First-principles data

- GaAs, complex formed by Mg on the Ga site and an As-on-Ga antisite, charge state -1: r2SCAN (remark: such values missed their lab check, which had only other elements; one k-point can split like atoms by about 0.3 eV) initial-state contribution to the Ga 2p XPS binding-energy shift from the pristine crystal, averaged over 2 atoms 3.5 Å from the defect centre -0.35 eV, initial-state contribution to the Ga 2p XPS binding-energy shift from the pristine crystal, averaged over 2 atoms 5.2 Å from the defect centre -0.13 eV, initial-state contribution to the Ga 2p XPS binding-energy shift from the pristine crystal, averaged over 2 atoms 5.4 Å from the defect centre -0.28 eV, initial-state Ga 2p core-level binding energy shift relative to the pristine crystal for an atom 5.9 Å from the defect center -0.13 eV
- MoN (Pnma), interstitial B, another low-energy site, B takes the site of one N and kicks it out, B with 6 Mo neighbors and 0.07 Å from the nearest ideal N site, host N off-lattice: RPBE on rescaled r2SCAN geometries (remark: not checked against measurements) ΔE vs. r2SCAN ground-state site (B coordinated by 1 N, off-site host N), excl. ZPE -0.11 eV
- Ga2O3 (amorphous), Ga atom (neighbours O at 1.84, 1.85, 1.89 and 1.91 Å; nearest metal Ga at 3.01 Å; 4.41 Å from the defect) at an O vacancy with one H 2.5 Å away (charge 0; as H on metal; the missing O was bonded to 3 Ga; the metals nearest to the vacant site are Ga at 1.8 Å, Ga at 1.8 Å, Ga at 2.5 Å, Ga at 3.1 Å and Ga at 3.4 Å): r2SCAN (remark: not checked against measurements; a learned potential made the glass; this method's Ga and In couplings were 30 to 70% too small in two measured radicals; the isotropic part lacks core polarization; this form is never the stable one in HSE06) isotropic component of the ⁶⁹Ga hyperfine coupling tensor 96.0 MHz, smallest-magnitude principal component of the ⁶⁹Ga HFC tensor 92.0 MHz, principal ⁶⁹Ga hyperfine coupling constant of intermediate magnitude 92.0 MHz, largest-magnitude principal component of the gallium-69 hyperfine interaction 104 MHz
- In-Ga-Zn oxide (amorphous, 3:2:1 metal atomic ratio), O atom (bonded to 1 In and 2 Ga; 2.79 Å from the defect) at interstitial H (charge -1; as H on metal; nearest metals Ga at 1.6 Å, Zn at 1.8 Å, Ga at 2.9 Å, Ga at 3.2 Å and In at 3.4 Å): r2SCAN (remark: not checked against measurements; a learned potential made the glass; usually not the lowest form at this charge; without the cell's charged background, about 0.2 eV higher per unit of positive charge; with the core hole its sign may differ) initial-state O 1s core-level binding energy shift relative to the O average in the defect-free film 0.29 eV, O 1s binding energy shift in the initial-state approximation, relative to the same atom without the defect -0.24 eV
- pristine α-quartz SiO2(0001) reconstructed to close the surface with siloxane bridges, reaction NH3 → NH2* + H* (dissociative adsorption), 1.44 nm² supercell: HSE06-D3(BJ)//r2SCAN+rVV10 with a CCSD(T) cluster correction (remark: not checked against measurements; another bond may react more easily; may be largely strain) E(product) − E(separated reactants) 1.85 eV
- Sn-O bond breaking by HF(aq) plus H3O⁺(aq) in SnO2 modeled as a Sn(OH)F2-OSn(OH)3 cluster, 3 extra explicit H2O, [preassociated etchant] = 1 M, via initial coordination of the entering group to the metal: ωB97M-V/SMD//B3LYP-D4 (remark: this method missed its lab check; includes the metal's uptake of water; the metal may hold too few waters; forms with a further bridge, which can be much lower, were left out) electronic energy ΔE of the prereaction complex referenced to the free reactants -238.6 kJ/mol, electronic energy of the uncleaved intermediate with a new non-water group attached to the metal, relative to the sum of the isolated reactant energies -271.5 kJ/mol, electronic energy ΔE of the second TS (rupture of the Sn–O bond) measured from the separated reactants -210.1 kJ/mol, electronic energy of the exit-channel complex relative to the separated-reactant asymptote -244.9 kJ/mol
- In-Ga-Zn oxide (amorphous, 4:2:3 metal atomic ratio), O atom (neighbours Ga at 1.85 Å (which has 4 O), Ga at 1.86 Å (4 O), In at 2.19 Å (6 O)), melt-quench model no. 5, without defects, 1 eV smearing, energy calibration from the experimental ZnO peak position: r2SCAN with a full core hole (remark: not checked against measurements; a learned potential made the glass) maximum cross-section σ_max of the 1st of 3 O K-edge absorption peaks 0.95 Mb, O K-edge XAS peak cross-section (peak 2 of 3) 1.13 Mb, O K-edge absorption cross section at the 3rd of 3 peaks 0.95 Mb
- β-Si3N4(0001) surface with 6.0 NH2 groups and 6.0 NH groups per nm², etch step (*N)ZrF3 + HF(g) → *NH + ZrF4(g) (HF breaking the last Zr-N back bond; once the site has reacted with 2 HF; Zr in place of the reacting Si atom; the site also has a dative bond to *NH2), 1.50 nm² surface cell: rev-vdW-DF2//r2SCAN+rVV10 (remark: not checked against measurements) reactant adsorption energy (negative if bound) -0.85 eV
- In-Ga-Zn oxide (amorphous, 4:1:1 metal atomic ratio), O atom (bonded to 3 In and 1 Ga; 2.52 Å from the defect) at interstitial H (charge -1; as a hydroxyl; nearest metals Zn at 2.3 Å, In at 2.6 Å, In at 2.6 Å, Zn at 2.9 Å and In at 3.0 Å): r2SCAN (remark: such values missed their lab check; a learned potential made the glass; it may ionize in a larger cell; metals trap two of the electrons, and in HSE06 such forms are almost never as stable as charge +1; the sign means little, as η is near 1) NQCC C_Q for ¹⁷O -2.76 MHz, η (EFG) 0.96
- zinc blende BAs, complex formed by interstitial H and an As vacancy, charge +1, C3v symmetry, local vibrational mode: the 3rd highest of 3 found about its light atoms, mostly of atoms other than the defect's H, in a phonon gap: r2SCAN (remark: its lab check passed, but had no case like this) harmonic vibrational wavenumber 498 cm⁻¹, harmonic vibrational frequency (64-site supercell, single k-point) 504 cm⁻¹, harmonic frequency with the defect's H replaced by D 481 cm⁻¹, harmonic frequency with ¹⁰B replacing one ¹¹B atom 1.20 Å from the defect's H 517 cm⁻¹
- HfO2 (Pca21), C on O's site next to C on O's site, charge 0, at a 4-fold site of O, C1 symmetry: r2SCAN d(C–C) at the defect 1.374 Å, total magnetic moment (spin contribution) 0 Bohr magnetons
- the gas-phase protolysis MoCl4 + CH3CH2OH → Mo(CH3CH2O)Cl3 + HCl: ωB97X-D3(BJ) ΔS_act at 298 K and 1 bar (triplet PES, separated reactants as reference) -163.2 J/(mol K), zero-point energy contribution to the activation enthalpy relative to the separated reactants on the triplet pathway -8.9 kJ/mol
- Al-terminated NiAl(100) with an adlayer of CH3O, surface cell area 1.0 nm²: RPBE//rev-vdW-DF2 (remark: not checked against measurements) mean energy of formation per adspecies at a surface density of 1.0 nm⁻², relative to CH4(g), H2O(g) and H2(g) -0.16 eV, mean energy of formation per adspecies at a surface density of 4.0 nm⁻², relative to CH4(g), H2O(g) and H2(g) -0.06 eV, mean energy of formation per adspecies at a surface density of 6.0 nm⁻², relative to CH4(g), H2O(g) and H2(g) 0.04 eV, mean energy of formation per adspecies at a surface density of 7.0 nm⁻², relative to CH4(g), H2O(g) and H2(g) 0.12 eV, mean energy of formation per adspecies at a surface density of 8.0 nm⁻², relative to CH4(g), H2O(g) and H2(g) 0.24 eV, mean energy of formation per adspecies at a surface density of 9.0 nm⁻², relative to CH4(g), H2O(g) and H2(g) 0.36 eV
- the gas-phase dissociative electron attachment e⁻ + MoCpCl(CO) → MoCl(CO)⁻ + Cp: CCSD(T)//ωB97X-D3(BJ) (remark: not checked against measurements; some of this molecule's thresholds have a large triples correction) reaction threshold energy from thermochemistry at 0 K 2.50 eV
- fluorinated monoclinic ZrO2(-111) surface at a F coverage of 18.0 nm⁻², top Zr atom (originally bonded to 6 F; already out on the surface, 6.4 Å from its lattice site) carrying 2 hfac (the surface has 2 F fewer), 1.33 nm² cell of a rebuilt version of the surface: r2SCAN+rVV10 (remark: crowded by its periodic images; the surface has many rebuilt forms, and lower ones may exist; the surface is metastable, as it has a lower form) q_Bader(Zr) 2.81 e, combined Bader charge of the ligands -1.22 e, outward shift of the Zr atom -0.17 Å, minimum Zr-surface bond length 2.08 Å, remaining back-bond count of the Zr atom to the surface 3
- interstitial H near the interface of pseudomorphic Ge on Si(001), 7.3 Å on the Ge side of interface 1, coordinated by 2 Ge at charge +1 and by 1 Ge at charge -1: HSE06 (remark: one site in one model; a metastable level; a charge may be bound only by the small cell; this method missed its lab check) ε_vert(0→+1) − E_V(Ge) 0.23 eV, structural relaxation energy after vertical charging, q = 0 to q = +1 0.02 eV, mass-weighted distortion ΔQ (+1/0) 0.9 amu^½ Å